Calculated properties

Mn₂Fe₂Co in Fmmm was studied in PBEsol, where its lattice constant a equals 2.728 Å, its lattice parameter b equals 3.940 Å, its unit-cell edge length c equals 19.88 Å, its volumetric mass density equals 8.720 g/cm³, its average distance from each atom to its closest neighbor equals 2.396 Å and its shortest nearest-neighbor distance equals 2.396 Å.